## TiNb (space group I4/mmm)
r2SCAN results
density of states within about 0.2 eV of the Fermi level: 1.687 states/eV per atom